crystal; case; method; quadrupole coupling constant e²qQ/h of ⁷⁵As [MHz]; spin density integrated over the atom's Voronoi cell [electrons]
ZB gallium monoarsenide; interstitial W atom (W(i)), charge +2, spin 1, about C3v symmetry, nucleus: As with 4 Ga at 2.50 to 2.53 Å and 1 W at 2.78 Å, 2.78 Å from the atom with the most spin, mean of 3 alike; DD-PBE0 on HSE06 geometries; 28.9; 0.085
wurtzite gallium mononitride; Mg–As complex (Mg(Ga)–As(N)), charge 0, spin 1/2, about C3v symmetry, nucleus: As with 3 Ga at 2.28 to 2.29 Å and 1 Mg at 2.52 Å, part of the defect and with the most spin; PBEsol on HSE06 geometries; 170; 0.426